First-principles data

stack of orthorhombic Hf0.5Zr0.5O2 between W(001) electrodes, interface 2 | LAK (remark: one small model of the interface; the same calculation in HSE06 failed its lab check) | n-type Schottky barrier height (metal Fermi level to oxide CBM): 1.29 eV
gaseous PF2Br, name: bromodifluorophosphine | PBE0-D3(BJ)//ωB97X-D3(BJ) | ionisation energy (vertical): 10.78 eV
solid Ti2(OiPr)6Cl2, molecular crystal, space group P43212, 4 formula units per primitive cell | PBE0-D4//rev-vdW-DF2 (remark: the same calculation in rev-vdW-DF2 missed its lab check on differences between like compounds; melting and decomposition are ignored; this method overstates metal-organics' vapor pressures, on average over tenfold; a very soft mode may overstate the entropy and pressure) | log10 of the vapor pressure in Pa at 0 °C: 1.9 | log10 of the vapor pressure in Pa at 25 °C: 3.4 | log10 of the vapor pressure in Pa at 50 °C: 4.6 | log10 of the vapor pressure in Pa at 100 °C: 6.6 | sublimation temperature at 1 Torr vapor pressure: 276 K
free pair of neutral beryllium and barium atoms, lowest electronic state found, head-on collision, by centre-of-mass energy | scalar-relativistic CCSD(T) (remark: not checked against measurements; less sure, as one determinant describes the pair poorly) | minimum interatomic separation R_min in a collision at 3 eV: 1.995 Å | minimum interatomic separation R_min in a collision at 10 eV: 1.521 Å
free-standing (101) slab of tetragonal (P42/nmc) HfO₂ with 5 cation layers, indexed on a 3.6 × 3.6 × 5.2 Å cell, with 1 × (O replaced by 2 Cl) on each face per 45 Å² cell | r2SCAN+rVV10 (remark: not checked against measurements) | tensile surface stress along the 7.13 Å in-plane lattice vector (compression negative): 1.63 N/m | transverse surface stress (90° to the 7.13 Å cell axis, tensile > 0): 3.01 N/m | magnitude of the surface stress f_xy (x along the 7.13 Å cell edge): 0.23 N/m
adsorbed CH₃CHCH on Mo(321) | rev-vdW-DF2 (remark: this method missed its lab check; some starts fell apart, so it may be short-lived) | ΔE_form (ref. CH₄(g) and H₂(g)): 1.35 eV
gas-phase ion-pair dissociation e⁻ + GaH₃(AsH₃) → GaH₂(AsH₃)⁺ + H⁻ + e⁻ | PBE0-D3(BJ)//ωB97X-D3(BJ) (remark: not checked against measurements) | 0 K thermochemical limit for the reaction: 8.70 eV
gaseous Ni(C2Me2)(CO)2, name: (2-butyne)dicarbonylnickel | PBE0-D3(BJ)//ωB97X-D3(BJ) (remark: not checked against measurements; the double hybrid and the other functionals disagree) | ionisation energy (vertical): 7.74 eV | first adiabatic ionization energy: 7.22 eV
a-Ga₂O₃:H_i, mean over sites | HISS (remark: a learned potential made the glass; leaves out levels buried in the valence band, so may be too shallow) | occupied KS level of H measured from the conduction-band minimum, q = -1: -3.91 eV
α-quartz silica (No. 154), iridium interstitial defect, in its lowest form at each charge | DFT-HSE06 (remark: the supercell may bias an open shell's anisotropy; not checked against measurements) | lowest principal elastic dipole moment at charge 0 (positive sign: defect expands the lattice): -1.3 eV | median of the three elastic dipole tensor eigenvalues for the defect with charge 0 (positive when the crystal tends to expand): 2.8 eV | largest principal value of the elastic dipole tensor in charge state 0 (positive for lattice expansion): 17.8 eV
amorphous 5:1:6 indium-gallium-zinc oxide, Zn atom (bonded to 4 O; 3.86 Å from the defect) at an O vacancy holding one H (charge +1; as H on metal; the missing O was bonded to 1 In, 1 Ga and 1 Zn; nearest metals Zn at 1.8 Å, Ga at 2.0 Å, In at 2.7 Å, Zn at 3.3 Å and Zn at 3.4 Å) | HSE06 on r2SCAN geometries (remark: such values missed their lab check; a learned potential made the glass) | nuclear quadrupole coupling constant C_Q of ⁶⁷Zn: 29.3 MHz
amorphous sp²-BN, one Kr atom, at one cell's lowest site, centred 3.07 Å from the nearest atom of the undisturbed glass, closest contact Kr to B 3.14 Å | r2SCAN+rVV10 (remark: not checked against measurements; the glass is a bond-switching model) | gas insertion energy E_ins (w.r.t. the free gas, negative for binding): -0.27 eV | change in zero-point energy on dissolution: 0.01 eV
wet-etch step in which aqueous OH⁻ cleaves SiH₃-H at the Si-H bond, 3 further explicit waters, etchant at 1 mol/L, associative path | LC-ωPBE-D3(BJ)/SMD//B3LYP-D4 (remark: this method missed its lab check) | free energy of the pre-reaction complex with respect to the isolated reactants at 25 °C: 28.2 kJ/mol | ΔG of TS1 for Si-O bond formation at 25 °C with respect to the separate reactants: 56.3 kJ/mol | G_rel of the 1st intermediate (adduct, T = 25 °C, referenced to separated reactants): 42.4 kJ/mol | free energy of the second transition state (Si–H bond breaking) relative to the isolated reactants at 25 °C: 72.5 kJ/mol | G_rel of intermediate 2 after bond scission and attachment of a new group to the center (25 °C, reference: separated reactants): 51.9 kJ/mol | Gibbs free energy of TS3 (H transfer) relative to the separated reactants at 25 °C: 54.4 kJ/mol
Ta on Pt's site in free-standing monolayer 1T-PtSe2 | DFT-HSE06 (remark: a hybrid suits the metal reservoir poorly; not checked against measurements) | formation energy when neutral (from bcc Ta and fcc Pt): -0.34 eV
substrate-free ZrO₂ film 8 cation layers thick, cut parallel to the (100) plane of the cubic Fm-3m crystal, bare, held to its symmetry | one-shot HSE06 on r2SCAN+rVV10 orbitals and geometries (remark: not checked against measurements; keeps its phase only while its symmetry is held; the k-mesh can miss a band edge) | E_vac − E_CBM(bulk) averaged over both faces: 3.56 eV
bare TiN(100) slab, reaction Ru(chd)(CO)3 → C9H7O3Ru* + H* (by C-H scission, on the surface's metal atoms; Ru(chd)(CO)3 = tricarbonyl(1,3-cyclohexadiene)ruthenium) at a full inhibitor layer of butanal (bound by butanal → C4H7O* + ½ H2; 5.6 per nm²), less one molecule per cell,, 1.78 nm² cell | optB88-vdW//r2SCAN+rVV10 (remark: not checked against measurements; a product has no bond to the surface, and might desorb) | final-state energy with products adsorbed, relative to reactants at infinite separation: 1.20 eV